Calculations on manganese(IV) fluoride [P4<sub>3</sub>32] (temperature: 300) with r2SCAN+U (remark: without scattering by spins) yield a lattice thermal conductivity along the most conductive direction at 300 K (BTE, r2SCAN+U) of 1.37 W/mK, a directionally averaged isotopically pure lattice thermal conductivity κ<sub>lat</sub> at 300 K from the Boltzmann transport equation with r²SCAN+U of 1.37 W/mK, an a-axis lattice thermal conductivity κ<sub>lat</sub> at 300 K (r2SCAN+U, phonon BTE) of 1.37 W/mK, a b-axis lattice thermal conductivity κ<sub>l</sub> at T = 300 K from Boltzmann transport theory at the r²SCAN+U level of 1.37 W/mK and a lattice thermal conductivity along the c axis at 300 K (BTE, r2SCAN+U) of 1.37 W/mK.